1. 3C-SiC [F-43m], B on C's site next to a vacancy of C, 3C polytype, charge 0, spin 1/2, about Cs symmetry, nucleus: C with 4 Si at 1.86 to 1.90 Å, 4.83 Å from the atom with the most spin, mean of 2 alike: DFT-HSE06 carbon-13 contact hyperfine coupling 20.1 MHz, axial component b of the carbon-13 hyperfine tensor (A∥ = a + 2b) 3.44 MHz, net spin within the atom's Voronoi cell 0.034 electrons, s-projected spin magnetization within the atom's PAW sphere 0.003 electrons, p-orbital spin population in the atom's PAW sphere 0.017 electrons
2. diamond (C), complex formed by Al on a lattice site and O on a lattice site, charge 0, spin 1/2, about Cs symmetry, nucleus: C with 4 C at 1.53 to 1.55 Å, 2.34 Å from the atom with the most spin: DD-PBE0 on HSE06 geometries carbon-13 contact hyperfine coupling 28.5 MHz, axial component b of the carbon-13 hyperfine tensor (A∥ = a + 2b) 3.52 MHz, net spin within the atom's Voronoi cell 0.029 electrons